BaHgSn2 (Cmcm), start: HSE06
functional: G0W0 from HSE06 with spin-orbit coupling
G0W0 class margin: 0.07 eV
E_inv (G0W0, negative for inverted bands): -2.19 eV

(20-23) Ti4GeN3 surface (P63/mmc)
functional: DFT-r2SCAN
specific surface energy: 1.89 J m⁻²

(010) strontium indium sulfide surface (Fddd)
functional: DFT-r2SCAN
specific surface energy: 0.46 J m⁻²

(010) KCdAuSe2 surface (Cmme)
functional: r2SCAN+rVV10
specific surface energy: 0.31 J m⁻²

AlTi4N3 MAX phase
functional: phonons alone in r2SCAN, at 300 K
electron mean free path λ at 300 K (r2SCAN): 12.7 nm

Ti3Ga3C (Fd-3m)
functional: DFT-r2SCAN
bulk modulus B: 145 GPa

SnW2O8 (C2/c)
functional: r2SCAN+rVV10
G-modulus: 47 GPa
Young modulus: 124 GPa

Mg4Te3S (P-4m2)
functional: DD-RSH-CAM with spin-orbit coupling
calculated band gap: 3.39 eV

CaRhIn4 (Pmma), (211) surface
functional: DFT-r2SCAN
electron work function: 3.99 eV

Tl6Si2O7 (P-3)
functional: G0W0 from r2SCAN
calculated difference between the direct and fundamental G0W0 band gaps without excitonic effects: 0.00 eV

MgV4O10 (P-1)
functional: derived from Berry phases for the Born charges (r2SCAN+U)
largest principal Born effective charge of V: 7.32 e

rhombohedral antimony selenide (R-3m)
functional: HSE06 with spin-orbit coupling
E_g,dir − E_g (HSE06+SOC): 0.00 eV
decrease in the HSE06 bandgap on including SOC: 0.13 eV

Pb3O4 (Pbam)
functional: DFT-r2SCAN
formation energy per atom: -1.13 eV/atom
expt.: Pb3O4 (tetragonal, P42/mbc): formation enthalpy -734.7 kJ/mol (298 K)

TlSc4N3 (P63/mmc), (10-12) surface
functional: DFT-r2SCAN
electron work function: 3.04 eV

Ni3Cu (Pm-3m)
functional: DFT-r2SCAN
density ρ: 9.30 g cm⁻³
energy relative to competing phases: 54 meV per atom
E_coh per atom: 4.41 eV/atom
density of states at the Fermi level: 0.83 per eV per atom

Ca2In2S5 (Pnma)
functional: DFT-r2SCAN
density ρ: 3.80 g cm⁻³
energy relative to competing phases: 58 meV per atom
E_coh per atom: 4.10 eV/atom

TeO3 (R-3c)
functional: rev-vdW-DF2
magnetization M: 0.00 μ_B/atom

BaCdO2 (Pnma), temperature: 300, carriers: electrons, doping: 19
functional: phonons at Γ and the response to a field (r2SCAN+rVV10)
static permittivity entered in the AMSET transport calculation: 16.4
effective polar phonon energy: 52 meV

ilmenite sodium bismuthate
functional: AMSET without the carriers' screening of phonons (r2SCAN's bands fitted to HSE06's, with spin-orbit coupling)
polar optical phonon (POP) fraction of intrinsic hole scattering at 600 K: 88 %
ratio of the maximum p-type power factor along the best axis to the worst-axis power factor at the same carrier concentration (AMSET, 600 K): 2.7
peak thermoelectric power factor (PF) for holes along the most favorable axis calculated with AMSET at 600 K: 1.6 μW/(cm K²)
AMSET electrical conductivity at 600 K for a hole concentration of 10¹⁹ cm⁻³: 0.00 S/cm
AMSET carrier mobility at a p-type doping level of 10¹⁹ cm⁻³ and T = 600 K: 0.0 cm2/V·s

(001) SrAg2Bi2 surface (P4/nmm)
functional: DFT-PBEsol
specific surface energy: 0.55 J m⁻²

wurtzite-stannite Cu2CdSiSe4
functional: perturbation theory (r2SCAN)
ε_∞ used in AMSET: 8.1

Fe5Si (P-3m1)
functional: DFT-r2SCAN
avg. imaginary dielectric constant from band-to-band transitions (800–2500 nm): 34.6
spectrally averaged (700–1350 nm) volume-normalised absorption of a small nanosphere in water: 4.9 μm² per μm³
spectrally averaged (400–700 nm) volume-normalised absorption of a small nanosphere in water: 16.6 μm² per μm³

TbCuSb2 (P4/nmm)
functional: DFT-r2SCAN
remark: 4f moments left out
magnetization M: 0.00 μ_B/atom

Lu2V2O7 (C2/m)
functional: DFT-HSE06
calculated band gap: 1.17 eV

ZnBeSi2N4 (I-4)
functional: DFT-HSE06
calculated minimum direct energy gap: 4.97 eV

InGeS (R-3m)
functional: HSE06 with spin-orbit coupling
E_inv (HSE06, negative for inverted bands): 0.87 eV
SOC-included electronic gap at the HSE06 level: 0.87 eV
topological gap (HSE06): 0.00 eV

Ca2Pd3O8 (C2/m)
functional: r2SCAN+rVV10
density ρ: 5.35 g cm⁻³
energy relative to competing phases: 11 meV per atom
E_coh per atom: 4.59 eV/atom

defect chalcopyrite cadmium indium telluride
functional: DFT-r2SCAN
ion-clamped dielectric constant (r²SCAN): 8.45

dicalcium silicate (Imma)
functional: DFT-r2SCAN
r2SCAN phonon thermal conductivity in the a direction at 300 K from Boltzmann transport theory: 7.83 W/m-K
lattice thermal conductivity along the b axis at 300 K (BTE, r2SCAN): 5.19 W/m-K
κ_L,c(300 K) from DFT (r2SCAN) + phonon BTE: 5.77 W/m-K
phonon mean free path at which the normalized cumulative κ_L reaches 0.5 (BTE with r2SCAN, T = 300 K): 35.0 nm
isotopically pure average lattice thermal conductivity at 300 K (r2SCAN, BTE): 6.30 W/m-K
Γ_4ph/Γ_total of heat-carrying phonons at 300 K (r2SCAN, BTE): 4.7 %

Y3Ni3Sb4 (I-43d)
functional: DFT-PBEsol
G-modulus: 39 GPa
Young modulus: 103 GPa

CaNiP2O7 (P-1), temperature: 300
functional: Boltzmann equation in PBEsol
remark: without scattering by spins
isotropic average of κ_ph at T = 300 K from the Peierls-Boltzmann equation at the PBEsol level: 2.00 W/m-K
PBEsol Boltzmann-transport lattice thermal conductivity κ_l along the lowest-κ direction at 300 K: 1.60 W/m-K
max/min anisotropy ratio of κ_lat at 300 K from Boltzmann transport calculations using the PBEsol functional: 1.48

(10-10) Rb2IrN2 surface (P-3m1)
functional: DFT-r2SCAN
electron work function: 1.67 eV